We ran r2SCAN on tetragonal Pd9Sb2Te [P4/mmm] and found that its imaginary part of the interband dielectric function at 3 eV is 11 and its imaginary part of the interband dielectric function at 5 eV is 6.7.